First-principles data

amorphous SiO2 with a methylated surface, used as a model of SiOCH, having 2.8 Si-CH3 and 1.4 OH per square nanometer, N2H4 adsorbed on a full inhibitor layer of acetic acid (bound by AcOH + OH* → C2H3O2* + H2O; 0.7 per nm²), supercell area of 1.45 nm²
functional: r2SCAN+rVV10
remark: one patch of a glass that a learned potential made; the slab may have a lower form
shortest adsorbate–surface N–Si distance (N of the adsorbate, Si of the surface): 2.00 Å
shortest adsorbate–surface H–O distance (H of the adsorbate, O of the surface): 1.96 Å
net charge of the adsorbed molecule by Bader charge analysis: 0.04 e